Simulation summary

Ca3Pt4Si2 (C2/m), (010) surface plane, 4.2 Å thick film / r2SCAN+SOC / electronic density of states near the Fermi level (within about 0.2 eV) 0.446 states/eV per atom
Co6PdNi (P3m1), (11-20) surface plane, 5.0 Å thick film / r2SCAN+rVV10 / electronic density of states near the Fermi level (within about 0.2 eV) 0.850 states/eV per atom / max. atomic spin moment m_s 2.191 μ_B
NbW2Mo8 (C2/m), (001) surface plane, 11.9 Å thick film / r²SCAN / electronic density of states near the Fermi level (within about 0.2 eV) 0.632 states/eV per atom
InGa4As3Sb2 (R3m) / r2SCAN-L / electronic density of states near the Fermi level (within about 0.2 eV) 0.024 states/eV per atom